DFT results

HSE06 predicts that CdAgLaSb2 (P3m1) has a lattice parameter a of 4.693 angstrom, a c lattice constant of 7.527 angstrom, a ρ_calc of 6.972 g/cm3, a mean nearest-neighbour distance of 2.927 angstrom, a smallest first-neighbour distance of lanthanum of 3.215 angstrom and a longest center-to-vertex distance in the La coordination polyhedron of 3.992 angstrom. TM predicts that VRbI6 (C2/m) has a heat of formation of -0.81 eV/atom.